DFT results

formula; system; functional; lowest q = 0 optical phonon frequency ν_opt (minus sign if imaginary) [1/cm]
TiSi2-type titanium digermanide; -0.5% strain applied along the [001] axis; PET-OMAD-S (machine-learned potential); 105.0